crystal & symmetry & case & theory & remark & result \\
\hline
Au3Zn & Cmmm & on the lattice of Au3Ag & DFT-LDA & - & density of states within about 0.2 eV of the Fermi level 0.258 states/eV per atom \\
MgSrS2O8 & R-3, no. 148 & - & r2SCAN meta-GGA & - & density 3.581 g/cm³; mean distance to the nearest neighbour 1.638 Å; lattice constant a 4.794 Å; lattice constant c 21.25 Å; mean distance from the Sr site to its 12 nearest neighbours 2.834 Å \\
Sn2NiAgPd & P3m1, no. 156 & - & HSE06 hybrid DFT & - & volume 18.3 Å³/atom \\
HfScMg & P3m1, no. 156 & - & r2SCAN meta-GGA & without LO-TO splitting & highest zone-center phonon frequency 236 cm-1 \\
Zr2Mo2CN3 & Cmmm & on the lattice of Zr2Nb2CN3 & MS-B86bl & - & density of states within about 0.2 eV of the Fermi level 0.528 states/eV per atom \\
MoTa3 & Cmmm, no. 65 & - & HSE06 hybrid DFT & - & density of states within about 0.2 eV of the Fermi level 0.815 states/eV per atom \\
Rb2Na2STe & P4mm & - & DD-RSH-CAM & - & calculated smallest direct gap 3.571 eV \\
InRuZr2 & P4/mmm, no. 123 & - & TPSS & - & density of states within about 0.2 eV of the Fermi level 0.809 states/eV per atom; mean Fermi velocity 2.746 10⁵ m/s \\
BaAs2InS4 & I222 & - & mBEEF & doubtful: it includes the strain energy of another functional's geometry & formation energy -0.68 eV/atom \\
Ir3Si & P4/mmm, no. 123 & - & MACE-MPA-0 (machine-learned potential) & - & elastic constant C44 117.8 GPa; Poisson's ratio (Hill average) 0.335; longitudinal speed of sound in a polycrystal 5.211 km/s; transverse speed of sound in a polycrystal 2.598 km/s; elastic Debye temperature 362.8 K \\
ZnMg2O3 & I4/mmm, no. 139 & -1.6% uniaxial deformation along [001] & TM & - & volume 9.4 Å³/atom \\
TlGaSSe & R3m & - & rVV10 & - & lowest optical phonon at the zone centre (negative if imaginary) 20.18 cm⁻¹ \\